Calculated properties

compound; symmetry; functional; remark; result
BaSiTeO6; P-6c2; SevenNet-l3i5 (machine-learned potential); -; "shear modulus (VRH average) 47.55 GPa; Young's modulus E in the Hill approximation 123.3 GPa; elastic modulus C11 226.4 GPa; elastic modulus C12 105.3 GPa; elastic modulus C13 45.48 GPa; elastic modulus C33 126.9 GPa"
rhombohedral Ti2NbTa3N6; R3; PET-OMat-S (machine-learned potential); -; "shear modulus (VRH average) 151.1 GPa; Young's modulus E in the Hill approximation 385.7 GPa; elastic modulus C11 437.3 GPa; elastic modulus C12 154.2 GPa; elastic modulus C13 219.1 GPa; elastic modulus C33 569.5 GPa"
MgLa2SiO6; R-3; PET-OMat-S (machine-learned potential); -; "shear modulus (VRH average) 97.99 GPa; Young's modulus E in the Hill approximation 244.1 GPa; elastic modulus C11 284.4 GPa; elastic modulus C12 93.24 GPa; elastic modulus C13 91.31 GPa; elastic modulus C33 318.7 GPa"
Mg2Hf2As3P; Pm; PET-OMat-S (machine-learned potential); -; "shear modulus (VRH average) 45.86 GPa; Young's modulus E in the Hill approximation 115.8 GPa; ω_max(Γ) of the simulation cell 264.5 1/cm; energy relative to the composition-weighted average of MgHfAs2 and MgHfP2 in their R-3m forms 3.794 meV/atom; ν (Hill average) 0.262; polycrystalline longitudinal sound velocity 4.592 km/s"
RuPdGe2; P4/mmm; MACE-MPA-0 (machine-learned potential); -; "shear modulus (VRH average) 16.13 GPa; Young's modulus E in the Hill approximation 46.74 GPa; elastic modulus C11 229.8 GPa; elastic modulus C12 120.5 GPa; elastic modulus C13 143.1 GPa; elastic modulus C33 149.9 GPa"
orthorhombic Tl2SBr3Cl3; Fmm2; LC-ωPBE; -; "shear modulus (VRH average) 8.16 GPa; Young's modulus E in the Hill approximation 20.54 GPa; ω_max(Γ) of the simulation cell 327.8 1/cm; ν (Hill average) 0.258; polycrystalline longitudinal sound velocity 2.223 km/s; speed of sound (shear waves, polycrystal) 1.269 km/s"
hexagonal RbAlSi; P63/mmc; PET-OMAD-S (machine-learned potential); -; "shear modulus (VRH average) 24.67 GPa; Young's modulus E in the Hill approximation 58.51 GPa; elastic modulus C11 100.3 GPa; elastic modulus C12 28.13 GPa; elastic modulus C13 6.04 GPa; elastic modulus C33 37.97 GPa"
Cu2SnGeP4; I-4; MACE-MPA-0 (machine-learned potential); -; "shear modulus (VRH average) 24.15 GPa; Young's modulus E in the Hill approximation 64.45 GPa; elastic modulus C11 81.99 GPa; elastic modulus C12 57.21 GPa; elastic modulus C13 53.66 GPa; elastic modulus C33 92.03 GPa"
monoclinic Cd2Zn2STe2Se; Pm; PBEsol; -; "shear modulus (VRH average) 19.44 GPa; Young's modulus E in the Hill approximation 51.84 GPa; ω_max(Γ) of the simulation cell 271.6 1/cm; energy relative to the composition-weighted average of Cd2Zn2STe3 and Cd2Zn2SSe3 in their Amm2 forms 14.19 meV/atom; ν (Hill average) 0.333; polycrystalline longitudinal sound velocity 3.748 km/s"
orthorhombic ordered GaP0.4Sb0.6; Imm2; PBEsol; -; "shear modulus (VRH average) 37.71 GPa; Young's modulus E in the Hill approximation 93.97 GPa; ν (Hill average) 0.246; calculated Vickers hardness (empirical relation) 5.694 GPa; polycrystalline longitudinal sound velocity 4.643 km/s; speed of sound (shear waves, polycrystal) 2.695 km/s"
CsRb3Au2HCl; Pm; PET-OMat-S (machine-learned potential); -; "shear modulus (VRH average) 5.43 GPa; Young's modulus E in the Hill approximation 13.78 GPa; ω_max(Γ) of the simulation cell 461.9 1/cm; energy relative to the composition-weighted average of Cs4Au2HCl and Rb4Au2HCl in their P2/m forms 0.961 meV/atom; ν (Hill average) 0.268; polycrystalline longitudinal sound velocity 2.019 km/s"
monoclinic Cu2MgSiS4; Pc; PBEsol; -; "shear modulus (VRH average) 29.27 GPa; Young's modulus E in the Hill approximation 78.49 GPa; ν (Hill average) 0.341; polycrystalline longitudinal sound velocity 5.894 km/s; speed of sound (shear waves, polycrystal) 2.896 km/s"
Al6P2AsSb3; P3m1; PBEsol; -; "shear modulus (VRH average) 33.24 GPa; Young's modulus E in the Hill approximation 85.05 GPa; elastic modulus C11 112.3 GPa; elastic modulus C12 43.01 GPa; elastic modulus C13 33.29 GPa"
triclinic Ta3CrMo2Co3Pt3; P-1; PET-OMat-S (machine-learned potential); -; "shear modulus (VRH average) 105.5 GPa; Young's modulus E in the Hill approximation 272.6 GPa; ω_max(Γ) of the simulation cell 249.8 1/cm; energy relative to the composition-weighted average of TaMoCoPt and TaCrCoPt in their Pmmm forms 7.946 meV/atom; ν (Hill average) 0.292; polycrystalline longitudinal sound velocity 4.927 km/s"
PbCdSn2Se4; C2/m; PET-MAD-S 1.6 (machine-learned potential); -; "shear modulus (VRH average) 21.41 GPa; Young's modulus E in the Hill approximation 55.61 GPa; ν (Hill average) 0.299; polycrystalline longitudinal sound velocity 3.329 km/s; speed of sound (shear waves, polycrystal) 1.783 km/s; Debye characteristic temperature from elastic data 197.8 K"
Ta5V; P-3m1; PBEsol; -; "shear modulus (VRH average) 65.21 GPa; Young's modulus E in the Hill approximation 176.8 GPa; elastic modulus C11 292.1 GPa; elastic modulus C12 163.0 GPa; elastic modulus C13 157.7 GPa; elastic modulus C33 297.4 GPa"
monoclinic MoTaNb2W4; C2/m; PET-OMat-S (machine-learned potential); -; "shear modulus (VRH average) 85.17 GPa; Young's modulus E in the Hill approximation 228.9 GPa; ν (Hill average) 0.344; polycrystalline longitudinal sound velocity 4.918 km/s; speed of sound (shear waves, polycrystal) 2.398 km/s; Debye characteristic temperature from elastic data 313.2 K"
ScTiPt2; P4/mmm; PET-OMat-S (machine-learned potential); doubtful: the cell is unstable against strain in DFT; "shear modulus (VRH average) 31.43 GPa; Young's modulus E in the Hill approximation 87.83 GPa; elastic modulus C11 157.5 GPa; elastic modulus C12 133.3 GPa; elastic modulus C13 129.0 GPa; elastic modulus C33 184.8 GPa"
tetragonal ordered In0.75Ga0.25Sb; P-4m2; PET-OMat-S (machine-learned potential); -; "shear modulus (VRH average) 18.83 GPa; Young's modulus E in the Hill approximation 48.55 GPa; elastic modulus C11 66.91 GPa; elastic modulus C12 17.36 GPa; elastic modulus C13 30.28 GPa; elastic modulus C33 55.60 GPa"
sulvanite-type Cu3VTe4; P-43m; r²SCAN; -; "shear modulus (VRH average) 20.82 GPa; Young's modulus E in the Hill approximation 51.75 GPa; elastic modulus C11 60.69 GPa; elastic modulus C12 19.98 GPa; elastic modulus C44 21.13 GPa; ν (Hill average) 0.243"
Cs2ZrBr5Cl; Cm; PBEsol; -; "shear modulus (VRH average) 5.37 GPa; Young's modulus E in the Hill approximation 13.92 GPa; ω_max(Γ) of the simulation cell 293.8 1/cm; energy relative to the composition-weighted average of Cs2ZrCl6 and Cs2ZrBr6 in their P-3m1 forms 1.909 meV/atom; ν (Hill average) 0.296; polycrystalline longitudinal sound velocity 2.078 km/s"
rhombohedral CaTaP2; R-3m; PET-OMAD-S (machine-learned potential); -; "shear modulus (VRH average) 63.12 GPa; Young's modulus E in the Hill approximation 156.9 GPa; elastic modulus C11 183.3 GPa; elastic modulus C12 45.37 GPa; elastic modulus C13 73.94 GPa; elastic modulus C33 163.2 GPa"
SrRhGeSi2; I4mm; PET-OMat-S (machine-learned potential); -; "shear modulus (VRH average) 30.90 GPa; Young's modulus E in the Hill approximation 82.91 GPa; elastic modulus C11 102.1 GPa; elastic modulus C12 80.75 GPa; elastic modulus C13 69.71 GPa; elastic modulus C33 146.3 GPa"
orthorhombic SnPbGeSi; I212121; PET-OMAD-S (machine-learned potential); -; "shear modulus (VRH average) 21.53 GPa; Young's modulus E in the Hill approximation 56.35 GPa; ω_max(Γ) of the simulation cell 341.6 1/cm; energy relative to the composition-weighted average of Sn2GeSi and Pb2GeSi in their I212121 forms -3.016 meV/atom; ν (Hill average) 0.308; polycrystalline longitudinal sound velocity 3.552 km/s"